A surface Zn atom (bonded to 4 O, and to F of the adsorbate; 1.2 Å below the adsorbate-free surface's top heavy atom) beside intact adsorbed BF3 on hydroxylated w-ZnO(0001) with a bridging OH coverage of 5.6 nm⁻² (coverage = 0.92/nm2) was studied in r2SCAN ΔSCF on r2SCAN+rVV10 geometries (remark: its lab check passed, but had no case like this; the slab has an unscreened polarization field; the slab's own field lowers the top's lines by roughly 0.2 eV against the substrate's; a bond of the surface opens), where its Zn 2p3/2 CLS relative to the substrate component equals 0.49 eV and its initial-state component of the Zn 2p3/2 binding energy shift with respect to the substrate line equals 0.05 eV. Within r2SCAN ΔSCF on r2SCAN+rVV10 geometries, a surface Zn atom (bonded to 3 S, and to Cl of the adsorbate; 2.1 Å below the adsorbate-free surface's top heavy atom) beside reacted HfCl4 (turned into Cl4H2HfS (with H2S from the slab, on S and Zn)) on zinc-blende ZnS(110), with one H2S for each top Zn, a third of them split into SH and H (coverage 0.82 per nm²) (remark: its lab check passed, but had no case like this; the surface is metastable, as it has a lower form; other products may be lower) is found to have a Zn 2p3/2 CLS relative to the substrate component of 0.05 eV, an initial-state component of the Zn 2p3/2 binding energy shift with respect to the substrate line of -0.15 eV and a Zn 2p3/2 core-level shift from the substrate line (final-state part only) of 0.20 eV.